zinc blende gallium phosphide (F-43m, No. 216)
functional: DFT-PBE
⟨ε∞⟩: 10.78
long-wavelength refractive index n∞ averaged over polarisation directions: 3.283
extraordinary minus ordinary refractive index: 0.000
experimental value: electronic permittivity 9.1 (300 K), refractive index 3.452 (zinc blende, at 545 nm)

wurtzite BP (P63mc)
functional: DFT-r2SCAN
remark: doubtful
⟨ε∞⟩: 8.671
long-wavelength refractive index n∞ averaged over polarisation directions: 2.945
experimental value: BP (F-43m): electronic permittivity 7.8 (300 K), refractive index 3 (at 632.8 nm, 298 K, Brewster angle)

Cu2AlGaS4 (I-4, No. 82)
functional: DFT-PBE
remark: doubtful
⟨ε∞⟩: 7.629
long-wavelength refractive index n∞ averaged over polarisation directions: 2.762

Sn2SiGeO8 (Immm, No. 71)
functional: DFT-PBE
remark: doubtful
⟨ε∞⟩: 4.474